S_Ru at the Σ3 (112)[1-10] STGB in CsCl-type RuAl (one solute atom per 0.87 nm²) was studied in RPBE (remark: not checked against measurements), where its free-surface minus interface segregation energy per solute atom (Rice-Wang, negative = embrittling), with the most stable site on either fracture surface equals -3.07 eV.
Within TASK on r2SCAN geometries, P-substituted Si3Ge (P-4m2 host, Si-site dopant fraction 4.17%, N_P = 1.5×10²¹ cm⁻³) (ordered alloy, periodic array of neutral dopants, site beside 4 Si, at the undoped r2SCAN lattice, site symmetry -42m, no spin-orbit coupling) (remark: the same calculation in HSE06 missed its lab check; another form is close in energy, and other methods may prefer it) is found to have an electron effective mass from the plasma frequency (undoped host, rigid bands, same n) of 0.453 mₑ and a bare plasma energy for the same number of electrons in the rigid bands of the undoped host of 2.14 eV.
Within transition-state theory on rev-vdW-DF2//r2SCAN+rVV10, the reaction MoCl5 → MoCl4* + Cl* at a full inhibitor layer of 3-hexyne (bound by hexyne + H* → C6H11*; 2.7 per nm²), less one molecule per cell, on amorphous TiO2 with 4.1×10¹⁴ OH/cm² (1.46 nm² cell, gas at 10 Pa) (remark: not checked against measurements; an unconfirmed saddle; one patch of a glass that a learned potential made; with estimated vibrations) is found to have a log10 of the first-order rate constant for reaction of the adsorbed species, in s⁻¹, at 400 °C of 8.2.
An O atom (neighbours Ga at 1.82 Å (which has 3 O), Ga at 1.89 Å (4 O), In at 2.22 Å (5 O); 2.98 Å from the defect) at an O vacancy (charge +2; the missing O was bonded to 1 Ga and 2 Zn; nearest metals Ga at 2.5 Å, Zn at 2.8 Å, Zn at 2.9 Å, In at 3.0 Å and Ga at 3.7 Å) in low-density a-InGaZnO4 model with ρ = 4.75 g·cm⁻³ was studied in r²SCAN (remark: such values missed their lab check; a learned potential made the glass), where its electric quadrupole coupling constant C_Q of the O-17 nucleus equals 5.28 MHz and its quadrupolar asymmetry parameter ηQ equals 0.27.
SiH3OC(CH3)(CHC(CH3)(O)) adsorbed on the Co (0001) facet was studied in detailed balance with unit sticking on rev-vdW-DF2 (remark: this method missed its lab check on binding energies; a lower, chelated state may have been missed; some starts fell apart, so it may be short-lived), where its log₁₀ of the desorption rate coefficient in s⁻¹ at 200 °C equals 7.9, its log₁₀ of the desorption rate coefficient in s⁻¹ at 300 °C equals 9.5 and its log₁₀ of the desorption rate coefficient in s⁻¹ at 400 °C equals 10.6.
A Ga atom (bonded to 4 O at 1.82 to 1.89 Å; 4.6 Å into the β-Ga2O3 from the interface) in a stack of a-SiO2/(001) β-Ga2O3 heterostructure was studied in PBEsol ΔSCF on HSE06 geometries (remark: atoms' shifts narrowly missed their lab check; one small model of the interface), where its Ga 2p core-level shift relative to the mean binding energy inside the β-Ga2O3 equals 0.26 eV, its initial-state part of the Ga 2p shift (relative to the mean line inside the β-Ga2O3) equals 0.26 eV and its final-state (screening) part of the Ga 2p shift (relative to the mean line inside the β-Ga2O3) equals 0.00 eV.
an antiparallel bilayer of PtSe2 on HfSe2 with its upper layer shifted 1/6 of the cell's long diagonal from AbC CbA stacking (sites lettered from the bottom, anions in capitals, strained to a common lattice, AbC AcB is at 1/3) was studied in r2SCAN+rVV10 (remark: not checked against measurements), where its stacking energy with respect to AbC AcB equals 54.62 meV per unit cell, its interlayer gap Δz between the interfacial atomic planes equals 3.477 Å and its potential step (top vacuum minus bottom vacuum) equals 51.9 mV.
lithium metaniobate (R3c) (LiNbO3-type structure, in shear on (11-20) along [1-100], other stresses relaxed) was studied in r²SCAN (remark: this method missed its lab check), where its ideal shear strength (ISS) taken as the first peak in true stress equals 9.11 GPa and its ideal-strength-to-shear-modulus ratio equals 0.128.
Within rev-vdW-DF2, the cyclo-CH2CH2CH2CHCHCH adsorption structure on Cu(111) is found to have a d(C_ads–Cu_surf), shortest of 2.13 Å and a largest C-C bond length inside the adsorbate of 1.53 Å.
Al(acac) adsorbed on Ir(111) (acac: acetylacetonate) was studied in rev-vdW-DF2 (remark: this method missed its lab check), where its formation energy referenced to solid Al and gas-phase CH4, H2O and H2 equals 1.46 eV.
Within HSE06 on r2SCAN geometries, the recoil ejection of Br from the surface of initially bare monoclinic HfO2(-111), then modified (O replaced by 2 Br: 3.1 per nm²) (kick along the outward normal to the Br atom, which has 1 Br-Hf bond to the surface and is outermost, 1.31 nm² cell at 0 K) (remark: not checked against measurements) is found to have an unrelaxed binding energy of Br (cost of removal as a neutral atom, all atoms fixed) of 4.82 eV.
Gallium on a silicon site at a coherent twin boundary (CTB) on (111) in elemental silicon (Fd-3m) (charge 0, with its carrier, as in a heavily doped crystal) was studied in r2SCAN (VASP), where its gallium Bader net charge at the nearest site to the fault plane equals 0.1 e, its distance from Ga on the site closest to the fault plane to its nearest Si neighbor equals 2.386 Å, its off-center displacement of Ga at the site closest to the fault plane equals 0.01 Å, its QTAIM charge of Ga at a site remote from the fault equals 0.1 e, its shortest Ga–Si bond length far from the fault equals 2.375 Å and its Ga off-site displacement (far from the fault plane) equals 0.01 Å.
Within r²SCAN, the silicon self-interstitial in beta-trisilicon tetranitride (charge -2, atom: N with 3 Si at 1.67 to 1.79 Å, 2.9 Å from the defect) is found to have a ground-state partial charge on nitrogen from Bader analysis of -2.31 e and a defect-induced change in the Bader charge on nitrogen of 0.00 e.
the gas-phase dissociative electron attachment e⁻ + CH2(SiH3)2 → SiH3CHSiH3⁻ + H (parent molecule: 1,3-disilapropane) was studied in B2GP-PLYP-D3(BJ)//ωB97X-D3(BJ) (remark: not checked against measurements), where its thermochemical threshold Eth(0 K) equals 2.39 eV.
monoclinic ZrO2 (P21/c) was studied in rev-vdW-DF2, where its ω_max (no LO–TO splitting) equals 776 cm⁻¹, its ZPE equals 0.068 eV/atom and its phonon entropy at 298 K per mole of formula units equals 53.5 J/(mol K).
Within PBE0-D3(BJ), the gas-phase reaction LaCp3(thf) → LaCp3 + THF (thf: tetrahydrofuran) (remark: not checked against measurements) is found to have a BDE_298 of 70.4 kJ mol⁻¹ and a reaction entropy change at 298 K, 1 bar of 167 J/(mol K).
ZnEt2 adsorbed on hydroxylated α-Al2O3(0001), with 15.3 bridging OH per nm² (coverage 0.73 per nm², intact) was studied in r2SCAN+rVV10 (remark: not checked against measurements), where its adsorption energy (negative if bound) equals -0.88 eV.
Within HSE06 (relaxed in HSE06), an O vacancy occupied by two H in amorphous In-Zn oxide with In:Zn = 1:2 (remark: a learned potential made the glass; not checked against measurements; a larger cell would probably lower r2SCAN's barrier at some sites) is found to have a H2 formation barrier standard deviation over sites (lowest single hop from two metal-bound H, defect charge 0) of 0.26 eV and a standard deviation over sites of the lowest single-jump migration barrier (two metal–H to one metal–H plus OH, charge 0) of 0.34 eV.
A Ga atom (bonded to 4 O at 1.85 Å) in amorphous In-Ga-O with In:Ga = 1:5 (defect-free, quenched sample 2) was studied in r2SCAN with semicore states (remark: such values missed their lab check; a learned potential made the glass), where its C_Q(⁷¹Ga) equals 18.3 MHz.
Within rev-vdW-DF2, the elementary step CCCHCHCHCC* + O* → CCCHCCHCC* + OH* on Ru(10-15) is found to have a dTS(C-H), breaking bond of 1.47 Å, a length of the forming H-O bond in the transition state of 1.18 Å, an abs(ν_imag) at the TS, rigid slab of 1322 cm⁻¹, a net adsorbate charge at the transition state from Bader analysis of -2.29 e and a ZPE correction to the forward barrier of -0.24 eV.
The reaction Mo(C6H6)2 → C12H11Mo* + H* (by C-H scission) at a full inhibitor layer of bis(dimethylamino)dimethylsilane (bound by SiMe2(NMe2)2 → SiC4H12N* + C2H6N*; 1.3 per nm²) on clean (110) facet of W (1.48 nm² cell, gas at 10 Pa) was studied in transition-state theory on optB88-vdW//r2SCAN+rVV10 (remark: not checked against measurements; a structure isn't fully relaxed; the inhibitors move aside, over an unknown barrier; with estimated vibrations), where its log10 γ (γ = reaction probability per collision) at 250 °C equals -7.1.
Within HSE, Hg on Si's site in 4H-SiC (P63mc) (on the hexagonal site of Si, net spin 1 μB at charge -1 and 0 μB at charge -2) (remark: from an extrapolated curve; such barriers missed their lab check, and real ones can be far lower) is found to have a classical activation energy for hole capture at charge -2, from the CC diagram of 1.72 eV.
Within r2SCAN+rVV10, the band of the rock of CH2 bonded to C and N (mixed with the rock of CH3 bonded to C; rock of CH3 bonded to N; the higher in wavenumber of 2 such; 2 modes per cell) at the reacting site after the step O-H* + Hf(NEtMe)4 → O-Hf(NEtMe)3* + HNEtMe on Ge(100)-(2×1), with one OH and one H on each dimer, and every OH on the same side of the row (1.3 nm² cell) (remark: the product may have lower forms) is found to have a participation of the named motion in the band of 31 %.
an isolated pair of neutral Zr and Mo atoms (lowest electronic state found, relative to the separate atoms) was studied in scalar-relativistic Hartree-Fock (remark: not checked against measurements), where its E_int at R = 1.3 Å equals 45.62 eV, its E_int at R = 1.4 Å equals 28.57 eV, its E_int at R = 1.5 Å equals 18.08 eV, its E_int at R = 1.6 Å equals 11.37 eV, its E_int at R = 1.8 Å equals 4.968 eV and its E_int at R = 2 Å equals 2.753 eV.